{"formula": "Ag₄TiTe₄", "sg": "No. 121", "xc": "SCAN", "remark": "doubtful: it includes the strain energy of another functional's geometry", "formation energy from the elements [eV atom⁻¹]": -0.29}
{"formula": "scandium sesquisulfide", "sg": "No. 164", "case": "two-dimensional crystal, 2-layer-thick film", "expt.": "bulk Sc2S3 (Fddd): band gap 2.8 eV", "xc": "PBEsol", "calculated VBM–CBM gap [eV]": 1.79}
{"formula": "Ir₃CuZn₄", "sg": "No. 139", "case": "(100) face, 10.5 Å thick layer", "xc": "PBEsol", "electron work function [eV]": 5.07}
{"formula": "lithium aluminum telluride", "sg": "No. 122", "case": "(110) face, 11.2 Å thick layer", "xc": "HISS", "electron affinity [eV]": 3.39}
{"formula": "SrMg₂As₂", "sg": "No. 164", "case": "(101̄1) face, 10.1 Å thick layer", "xc": "PET-OMAD-S (machine-learned potential)", "γ_surf [J/m2]": 0.51}
{"formula": "Ba6NO3F2", "sg": "C2/m", "case": "(010) surface, 11.7 Å film", "xc": "PBEsol", "electron work function [eV]": 2.14}
{"formula": "HfRu₂FeC", "sg": "No. 123", "case": "neutral N in an interstitial position, 30 atoms per supercell", "xc": "HISS", "density of states within about 0.4 eV of the Fermi energy [states/eV per atom]": 0.169}
{"formula": "Al₂B₅N₇", "sg": "No. 8", "case": "neutral B vacancy (site 2 of 3), 42 atoms per supercell", "xc": "rVV10", "total spin moment m_s of the cell [Bohr magnetons]": 1, "largest single-site spin moment (m_max) [Bohr magnetons]": 0.425}
{"formula": "BaSrMgAs2", "sg": "Cmc21", "case": "(100) surface, 9.0 Å film", "xc": "PBEsol", "γ_surf [J/m2]": 0.87}
{"formula": "SrFeO₂Cl", "sg": "No. 12", "xc": "PBEsol", "remark": "not the ground state; doubtful: the moment doesn't fit the electron count, so bands are partly filled on this k-mesh", "density of states within about 0.4 eV of the Fermi energy [states/eV per atom]": 0.413, "spin polarization around the Fermi energy [%]": -44.66, "largest single-site spin moment (m_max) [Bohr magnetons]": 3.100}
{"formula": "Sr2MnNi3Ge4", "sg": "C222", "xc": "r²SCAN", "unit-cell parameter a [Å]": 5.937, "b-axis length [Å]": 5.946, "c lattice constant [Å]": 10.14}
{"formula": "Gd₃CuSnS₇", "sg": "No. 173", "case": "neutral S vacancy (site 1 of 3), 24 atoms per supercell", "xc": "r²SCAN", "total spin moment m_s of the cell [Bohr magnetons]": 42, "largest single-site spin moment (m_max) [Bohr magnetons]": 6.768}
{"formula": "SrRh₂O₆", "sg": "No. 162", "case": "(112̄0) face, 10.4 Å thick layer", "xc": "HSE06", "remark": "doubtful: the cells may be in different spin or electronic states, so their differences needn't come from the stated change", "electron affinity [eV]": 5.60}
{"formula": "Mg3Zn5S7Se", "sg": "P3m1", "case": "neutral Mg vacancy (site 1 of 3), 48-atom cell", "xc": "r²SCAN", "average outward breathing displacement of the defect's nearest neighbours [Å]": -0.038, "largest host-atom relaxation distance [Å]": 0.100}
{"formula": "CV₂", "sg": "No. 164", "case": "Ir-on-vanadium substitution, 1 out of 18", "xc": "BEEF-vdW", "density of states within about 0.4 eV of the Fermi energy [states/eV per atom]": 0.604}
{"formula": "FePt₃Cu₄", "sg": "No. 2", "xc": "r2SCAN+rVV10", "density of states within about 0.4 eV of the Fermi energy [states/eV per atom]": 0.498, "spin polarization around the Fermi energy [%]": -35.90, "largest single-site spin moment (m_max) [Bohr magnetons]": 3.241}